Simulation summary

PBE+D3(BJ) gives Hf1 S2 Se2 Zr1 (P-3m1) (-1% biaxial strain parallel to (0001)) an atomic volume of 22.6 Å^3/atom.
DFT-PBE gives Hg1 La4 Se8 Zn1 (I-4) an orientationally averaged effective hole mass (harmonic average) of 0.813 mₑ.
revPBE gives Ba1 Ca2 O9 Ti3 (Cmmm) (using the BaSr2Ti3O9 cell parameters) an effective mass of electrons of 0.60 mₑ.
DFT-PBEsol gives ZrTlAlAs2 (P-4m2) a density of 5.979 g/cm³, an average nearest-neighbor distance of 2.735 angstrom, an a-axis length of 4.087 angstrom, a c lattice constant of 7.854 angstrom and a mean distance d_avg of the 8 nearest atoms from the Zr site of 2.778 angstrom.
PBE0 predicts that Hg2SeTe (R3m) (remark: doubtful: the k-mesh, or the interpolation on it, may be too coarse) has a calculated Eg of 0.44 eV.
DFT (LDA) gives Li2TeO3 (lithium tellurite) (Cc) (-1% biaxial strain parallel to (100)) an orientationally averaged effective hole mass (harmonic average) of 1.890 mₑ, a total energy per atom referenced to zero strain of 1.160 meV atom⁻¹ and an average of the two in-plane principal stresses (tension taken as positive) of -1.164 GPa.
GFN1-xTB (tight binding) predicts that ordered Ge0.25Si0.75C (P3m1) has a calculated Eg of 2.63 eV.
DFT-r2SCAN gives Cl6 Co1 Rb2 Zn1 (P-3m1) a net magnetization of 0.30 μ_B/atom.